Simulation summary

the reaction O2* → 2 O* on Si-terminated CoSi2(111) was studied in harmonic transition-state theory on optB88-vdW//rev-vdW-DF2 (remark: the same calculation in rev-vdW-DF2 missed its lab check on barriers; it probably has a faster way to split; no saddle, as the path falls straight to the products; a reactant or product has no intact minimum), where its log10(k_rev/s⁻¹) at 300 °C, per site at unit coverages equals -13.9.
Pt replacing Ga in wurtzite GaN (space group P6_3mc, hexagonal) (most stable geometry for each charge state) was studied in DD-r2SCAN (remark: not checked against measurements), where its relaxation volume in charge state +1 with the Fermi level at the valence band maximum equals 5.5 Å3, its relaxation volume for q = +1, E_F at the CBM equals 11.5 Å3, its strain derivative of the defect formation energy, dE_f/dε, for biaxial tension in the (001) plane, q = +1, E_F at the VBM equals -200 meV/%, its rate of change of the formation energy with uniaxial-stress tensile strain along [100], q = +1, Fermi energy at the valence band edge, lowest value over orientations equals -84 meV/% and its max ∂E_form/∂ε for [100] uniaxial stress, tension positive, maximum taken over orientations, charge state q = +1, ε_F = VBM equals -59 meV/%.
Within HSE06 on r2SCAN geometries, an O atom (bonded to 3 In and 1 Zn; 3.87 Å from the defect) at interstitial H (charge -1; as a hydroxyl; nearest metals Zn at 2.2 Å, Zn at 2.3 Å, In at 2.5 Å, In at 2.6 Å and In at 2.7 Å) in InGaZnO4 (amorphous, quench rate = 270 K/ps) (remark: such values missed their lab check; a learned potential made the glass; metals trap two of the electrons, and in HSE06 such forms are almost never as stable as charge +1; includes a lasting rearrangement of the glass) is found to have a ¹⁷O quadrupolar coupling constant C_Q of 2.02 MHz.
Within r2SCAN+rVV10, GeH4 adsorbate on a substrate-free WSe2 monolayer (adsorbed without dissociation, 0.66/nm²) is found to have a shortest non-bonded adsorbate Ge to surface Se distance of 4.02 Å and a largest change in Ge–H bond distance upon adsorption of 0.003 Å.
Er replacing Si in 4H-SiC (site 2a, first coordination shell 4 × C, average site–C distance 1.88 Å) was studied in HSE06 hybrid DFT (remark: not checked against measurements), where its FWHM at 300 K of the luminescence from electron capture by a centre of charge 0 equals 0.48 eV.
Within HSE06 + transition-state theory with a kT/h prefactor, an O vacancy near the interface of SiO2 on the polar faces of 4H-SiC (0.9 Å into the amorphous SiO2 from interface 1, the Si face, (0001), of 4H-SiC against SiO2, total charge +1, reaction: Si-H-Si → Si-Si + H on a nearby anion) (remark: one path at one site in one model; not checked against measurements) is found to have a log10 of the ZPE-corrected forward rate constant in s⁻¹ at 125 °C of -16.7 and a log10 of the ZPE-corrected forward rate constant in s⁻¹ at 400 °C of -4.3.
Within r2SCAN meta-GGA, grain-boundary diffusion of Ti along the (10-11)[1-210] symmetric tilt boundary of hcp Ru (remark: this method missed its lab check) is found to have a substitutional Ti energy relative to the most stable Ti site there of 0.00 eV and an E(Ti_Ru + V_Ru pair) − E(most stable Ti state there) of 1.93 eV.
one cadmium atom on a free-standing graphene sheet with a 21.8° tilt boundary of 5- and 7-membered carbon rings was studied in HSE06+rVV10 on r2SCAN+rVV10 geometries (remark: not checked against measurements), where its through-sheet diffusion barrier from where the atom lands equals 10.29 eV.
Within r2SCAN meta-GGA, an In atom (bonded to 5 O and 1 H; to 6 O without the defect; 1.74 Å from the defect) at interstitial H (charge -1; as H on metal; nearest metals Ga at 1.7 Å, In at 1.7 Å, Ga at 2.6 Å, In at 2.9 Å and In at 3.4 Å) in amorphous ternary oxide containing indium and gallium in a mole ratio of 3 to 1 (remark: such values missed their lab check, which had only other elements; a learned potential made the glass; usually not the lowest form at this charge; includes a lasting rearrangement of the glass) is found to have a QCC C_Q for In-115 of -244 MHz and an asymmetry η_Q of the quadrupole coupling tensor of 0.81.
Within HSE06 on r2SCAN geometries, an In atom (bonded to 5 O; 3.88 Å from the defect) (the lower in coupling of 2 such) at an O vacancy holding one H (charge +1; as H on metal; the missing O was bonded to 1 In, 1 Ga and 2 Zn; nearest metals In at 1.9 Å, Zn at 2.0 Å, Zn at 2.1 Å, Ga at 2.2 Å and Ga at 3.6 Å) in amorphous oxide with a metal composition of In:Ga:Zn = 2:1:1 (remark: such values missed their lab check, which had only other elements; a learned potential made the glass) is found to have a QCC C_Q for In-115 of -300 MHz.
Within r2SCAN ΔSCF, Si replacing Y in bixbyite Y2O3 (charge -1, on the Y site with 6 O at 2.25 to 2.33 Å, atom: Si with 3 O at 1.70 to 1.71 Å and 3 Y at 2.90 to 3.01 Å, part of the defect) (remark: such values missed their lab check; the frozen core may make Si's shifts 10 to 20% too large) is found to have a Si 2p core-level shift with respect to Si_Y in the +1 charge state of -1.90 eV, an initial-state component of the Si 2p XPS chemical shift, referenced to silicon substituting for yttrium in the +1 charge state of -1.40 eV and a Si 2p XPS shift due to final-state effects (referenced to silicon substituting for yttrium in the +1 charge state) of -0.50 eV.
Within rev-vdW-DF2, cod adsorbed on Si-terminated IrSi(011) (axes b < a < c) (cod: 1,5-cyclooctadiene) (remark: this method missed its lab check) is found to have a binding energy to the surface (negative if bound) of -1.87 eV and a formation energy referenced to gas-phase CH4 and H2 of 6.32 eV.
Within scalar-relativistic r2SCAN, the isolated neutral O–Co diatomic system (pair energy minus the sum of the isolated-atom energies, lowest state found) (remark: not checked against measurements; r2SCAN's free Co atom has a configuration that isn't the lowest in CCSD(T)) is found to have an interaction potential at an internuclear distance of 1.3 Å of -1.510 eV and an interaction potential at an internuclear distance of 1.4 Å of -3.441 eV.
Within RPBE, a regular Si-O bond near the interface of HfO2/SiO2 on Si(001) (1.7 Å into the amorphous SiO2 from interface 1, the upper (001) face of Si against SiO2, total charge 0, reaction: among the atoms of Si-O + H2, a step that breaks Hf-H and H-H and forms O-H and Si-H) (remark: one path at one site in one model; a more direct path may be much lower; not checked against measurements) is found to have an energy of the transition state with respect to the neutral site plus free H2 of 2.89 eV.
F replacing Si in FeSi-type RuSi (space group P2_13, cubic) was studied in r2SCAN meta-GGA, where its unpaired electron number in the q = +1 state equals 0.0, its unpaired electron number in the q = 0 state equals 1, its unpaired electron number in the q = -1 state equals 0.0 and its on-site magnetic moment of F in the 0 charge state, integrated over the PAW sphere equals 0.03 Bohr magnetons.
Within r2SCAN+rVV10, bulk ferroelectric Hf0.5Zr0.5O2 (Pca2_1) (ordered alloy, at -2% biaxial strain in its (001) plane) (remark: not checked against measurements) is found to have a spontaneous polarization normal to (001) (counted from cubic fluorite) of 60.9 μC/cm².
Te replacing O in monoclinic ZrO2 (O site, CN = 3 (Zr), d_avg = 2.09 Å, M = 1 μB (q = +1), 0 μB (q = 0)) was studied in r2SCAN meta-GGA (remark: it has rearranged away from the named sites; one charge is never the lowest (negative U); such barriers missed their lab check, and real ones can be far lower), where its electron capture barrier from Marcus theory (initial charge state +1) equals 0.40 eV.
Within rev-vdW-DF2//r2SCAN+rVV10, PF5-adsorbed hydroxylated α-Al2O3 (0001) surface, 15.3 bridging OH groups/nm² (coverage 0.73 per nm², reacted: split into POHF4 (with OH from the surface, unbound) and F (on Al), 1 P-F bond opened) (remark: not checked against measurements; other products may be lower) is found to have a reactive chemisorption energy, gas-phase reference (negative = exothermic) of -1.66 eV.
the splitting of surface-bound AlH3(N(CH3)3) into surface-bound AlH3 and N(CH3)3 fragments on the (111) face of rhodium was studied in optB88-vdW//rev-vdW-DF2 (remark: this method puts whole depositions too far uphill), where its Δ_rE for separately adsorbed species equals 0.28 eV.
AlN (wurtzite), Mg content 8.33% and Hf content 8.33% of cation sites ((0001) film, +3% epitaxial strain, one Al40Mg4Hf4N48 SQS supercell) was studied in r2SCAN+rVV10, where its average Born dynamical charge of N transverse to the c axis equals -2.59 e and its mean BEC of N along c equals -2.85 e.
YGe3 (space group Cmcm, orthorhombic) (r2SCAN cell and atomic positions, with b > a > c) was studied in LAK, where its ρ₀λ product along a (constant mean free path approximation) equals 12.7 ×10⁻¹⁶ Ω m², its ρ₀λ product along b (constant mean free path approximation) equals 41.5 ×10⁻¹⁶ Ω m², its ρ₀λ product along c (constant mean free path approximation) equals 12.3 ×10⁻¹⁶ Ω m² and its product of bulk resistivity and electron mean free path ρ_0λ (constant λ, conductivity averaged over directions) equals 16.3 ×10⁻¹⁶ Ω m².
Within HSE06-D3(BJ)//r2SCAN+rVV10, the etch step (*Si)3SiH + H2O(g) + H2O(g) → (*Si)2SiH(OH) + *SiH + H2O(g) (H2O breaking the Si-Si back bond, with a second H2O as the proton's relay) on Si(111) with one H on each top Si atom (1.15 nm² surface cell) (remark: r2SCAN+rVV10 missed its lab check on barriers) is found to have a reaction barrier with respect to the adsorbed reactant of 2.39 eV, an E_TS relative to the separated reactants of 1.93 eV and an energy barrier of the back reaction from the adsorbed products of 2.07 eV.
Within rev-vdW-DF2, the band of the torsion of OH2 bonded to Zn (mixed with the bend of OH bonded to Zn; 4 modes per cell) on hydroxylated WZ ZnO(10-10) (per nm²: 3.0 terminal OH, 3.0 μ-OH, 3.0 H2O) (cell area 1.3 nm²) (remark: not checked against measurements) is found to have an infrared band strength per cell for out-of-plane polarisation of 25 km/mol.
An O atom (neighbours Ga at 1.88 Å (which has 3 O), Ga at 2.01 Å (4 O), Zn at 2.07 Å (5 O), In at 2.30 Å (5 O); 2.92 Å from the defect) at an O vacancy (charge +1; the missing O was bonded to 2 Ga and 1 Zn; nearest metals Ga at 1.7 Å, Ga at 1.8 Å, Zn at 2.0 Å, Ga at 2.7 Å and Zn at 3.4 Å) in amorphous In-Ga-Zn oxide (In:Ga:Zn = 1:3:2) was studied in r2SCAN meta-GGA (remark: a learned potential made the glass; this form is never the stable one in HSE06), where its integrated s spin density within the atom's PAW sphere equals 0.005 electrons and its p-orbital spin population in the atom's PAW sphere equals 0.057 electrons.